Ir(111)-(2×2) with 0.25 ML of O in fcc sites, surface Ir atom (bonded to 9 Ir, and to Cl of the adsorbate; 1.2 Å below the adsorbate-free surface's top heavy atom) beside intact adsorbed SiMe2Cl2, at a coverage of 0.98/nm²
functional: RPBE ΔSCF on r2SCAN+rVV10 geometries
remark: its lab check passed, but had no case like this; at best metastable, as a reacted form is lower
Ir 4f7/2 binding energy (referenced to the Fermi level, calibrated to one measured line): 60.32 eV
ΔBE(Ir 4f7/2) vs. the substrate peak: -0.49 eV